Simulation summary

rutile-phase TiO₂ containing 4 Sc in place of Ti and 2 vacant O sites per 8 formula units, relaxed to zero stress, lowest-energy configuration sampled, SG P1 by DFT-PBEsol (remark: not checked against measurements; the rutile cell is probably only metastable) => mean distance between scandium and its coordinating neighbours 2.083 angstrom, shortest Sc–ligand distance 1.926 angstrom, Sc-site ECoN 5.5, largest Sc displacement magnitude u_max from ideal positions 1.03 angstrom, mean distance between titanium and its coordinating neighbours 1.903 angstrom, shortest Ti–ligand distance 1.761 angstrom
α-PbO₂-structured TiO₂ with 1 Ti replaced by Sc and 1 O replaced by Cl in a cell of 8 formula units, relaxed to zero stress, lowest-energy configuration sampled, SG P1 by r²SCAN+rVV10 (remark: not checked against measurements; the α-PbO2-type cell's phonons weren't tested) => mean distance between scandium and its coordinating neighbours 2.118 angstrom, Sc-site ECoN 5.7, mean distance between titanium and its coordinating neighbours 1.918 angstrom, Ti-site ECoN 4.9
perovskite SrTiO₃ with 1 Sc and 1 Nb both substituting for Ti per 8 formula units, relaxed to zero stress, lowest-energy configuration sampled, SG P1 by r²SCAN+rVV10 (remark: not checked against measurements; functionals give different space groups) => mean distance between scandium and its coordinating neighbours 2.062 angstrom, shortest Sc–ligand distance 2.051 angstrom, Sc-site ECoN 6, largest Sc displacement magnitude u_max from ideal positions 0.02 angstrom, largest O displacement magnitude u_max from ideal positions 0.37 angstrom
180° domain wall on the (10-10) plane in wurtzite Al₀.₁₆₇Sc₀.₄₁₇Ga₀.₄₁₇N, IDB* (zigzag) domain wall, one random supercell of 216 sites, no configurational averaging by r²SCAN+rVV10 => average length of the bonds formed by Sc within a ferroelectric domain 2.081 angstrom, average length of the bonds formed by Al within a ferroelectric domain 1.913 angstrom, average length of the bonds formed by Ga within a ferroelectric domain 1.967 angstrom, l_av(Sc), domain wall 2.078 angstrom, l_av(Al), domain wall 1.912 angstrom, l_av(Ga), domain wall 1.963 angstrom